First-principles data

- tetragonal (P42/nmc) ZrO2 with Si on 6.25% of the cation sites, clamped to the polar phase's (111) plane at +1% biaxial strain, in its own lowest orientation, one quasi-random Zr30Si2O64 cell: HSE06 on r²SCAN+rVV10 geometries (remark: not checked against measurements; the tetragonal cell is distorted, and is tetragonal only on average) calculated VBM–CBM gap (counting any defect levels) 5.75 eV
- wurtzite AlN with La on 8.33% of the cation sites, with the dopants confined to every second basal plane, stress-free, Al44La4N48 cell: HSE06 (remark: this method missed its lab check) calculated VBM–CBM gap (counting any defect levels) 4.04 eV
- zinc blende Al₀.₆₇Sc₀.₃₃N doped with Hf on 18.8% of cation sites, charge-compensated by cation vacancies on 6.25% of cation sites, stress-free, one quasi-random Al20Sc16Hf9N48 cell: HSE06 on r²SCAN+rVV10 geometries (remark: this method missed its lab check) calculated VBM–CBM gap (counting any defect levels) 2.39 eV
- rocksalt-structured GaN with 4.17% of its cation sites taken by Ca and 4.17% by Hf, stress-free, one quasi-random Ga44Ca2Hf2N48 cell: HSE06 on r²SCAN+rVV10 geometries (remark: this method missed its lab check) calculated VBM–CBM gap (counting any defect levels) 1.90 eV
- polar orthorhombic Hf₀.₅Zr₀.₅O₂ (space group Pca2₁), clamped to the polar phase's (001) plane at +2% biaxial strain, in its own lowest orientation, one quasi-random Hf16Zr16O64 cell: PBEsol (remark: not checked against measurements) calculated VBM–CBM gap 3.96 eV
- In-doped polar orthorhombic ZrO₂ (Pca2₁) with In on 6.25% of cation sites and charge-compensating vacancies on 1.56% of O sites, (001) film at +2% biaxial strain, one quasi-random Zr30In2O63 cell: HSE06 on r²SCAN+rVV10 geometries (remark: not checked against measurements) calculated VBM–CBM gap (counting any defect levels) 4.92 eV
- monoclinic P21/c phase of ZrO₂ with 3.12% uncompensated vacancies on the O sublattice, clamped to the polar phase's (111) plane at +2% biaxial strain, in its own lowest orientation, Zr32O62 cell: HSE06 on r²SCAN+rVV10 geometries (remark: not checked against measurements) calculated VBM–CBM gap (counting any defect levels) 1.65 eV
- antipolar orthorhombic Hf₀.₅Zr₀.₅O₂ (space group Pbca) in which lanthanum and germanium substitute for 6.25% and 3.12% of the cations, respectively, and 1.56% of the oxygen sites are left empty to compensate, stress-free, one quasi-random Zr15Hf14La2GeO63 cell: r²SCAN+rVV10 (remark: not checked against measurements) calculated VBM–CBM gap (counting any defect levels) 4.15 eV
- polar orthorhombic (Pca21) ZrO2 with Ga on 6.25% of the cation sites and compensating vacancies on 1.56% of the O sites, (001) film at +1% biaxial strain, one quasi-random Zr30Ga2O63 cell: HSE06 on r²SCAN+rVV10 geometries (remark: not checked against measurements) calculated VBM–CBM gap (counting any defect levels) 5.09 eV
- layered hexagonal GaN doped with 50 cat% Sc, held flat, clamped to the wurtzite phase's (0001) plane at -2% biaxial strain, one quasi-random Ga24Sc24N48 cell: HSE06 on r²SCAN+rVV10 geometries (remark: this method missed its lab check) calculated VBM–CBM gap (counting any defect levels) 2.69 eV
- Zn/Si co-doped zinc-blende GaN (16.7% Zn and 16.7% Si, as fractions of cation sites), stress-free, one quasi-random Ga32Zn8Si8N48 cell: HSE06 on r²SCAN+rVV10 geometries (remark: this method missed its lab check) calculated VBM–CBM gap (counting any defect levels) 2.94 eV
- antipolar orthorhombic Hf₀.₅Zr₀.₅O₂ (space group Pbca) in which aluminum and titanium substitute for 12.5% and 6.25% of the cations, respectively, and 3.12% of the oxygen sites are left empty to compensate, stress-free, one quasi-random Hf13Zr13Al4Ti2O62 cell: r²SCAN+rVV10 (remark: not checked against measurements) calculated VBM–CBM gap (counting any defect levels) 3.17 eV
- (010)-oriented 180° domain boundary in polar orthorhombic ZrO₂, space group Pca2_1, with the tetragonal pattern kept and the polar layers shifted by half a cell, strained across the polar axis by 0% along a and -3% along b: HSE06 on r²SCAN+rVV10 geometries (remark: not checked against measurements) calculated VBM–CBM gap (of a single domain, on the supercell's k-mesh) 5.45 eV, calculated VBM–CBM gap (with the walls, on the supercell's k-mesh) 5.38 eV, ΔE_VBM relative to a single domain 0.09 eV, conduction band minimum relative to that of a single domain 0.02 eV
- monoclinic (P21/c) Hf0.5Zr0.5O2 with Al on 6.25% of the cation sites and compensating vacancies on 1.56% of the O sites, clamped to the polar phase's (001) plane at +2% biaxial strain, in its own lowest orientation, one quasi-random Hf15Zr15Al2O63 cell: HSE06 on r²SCAN+rVV10 geometries (remark: not checked against measurements) calculated VBM–CBM gap (counting any defect levels) 5.41 eV
- antipolar orthorhombic (Pbca) HfO₂ doped with 6.25 cat.% Si, clamped to the polar phase's (001) plane at -1% biaxial strain, in its own lowest orientation, one quasi-random Hf30Si2O64 cell: HSE06 on r²SCAN+rVV10 geometries (remark: not checked against measurements) calculated VBM–CBM gap (counting any defect levels) 5.54 eV
- wurtzite Al₀.₆₇Sc₀.₃₃N co-doped with Si on 8.33% of cation sites and C on 8.33% of anion sites, stress-free, one quasi-random Al28Sc16Si4C4N44 cell: PBEsol (remark: the same calculation in HSE06 missed its lab check) calculated VBM–CBM gap (counting any defect levels) 1.93 eV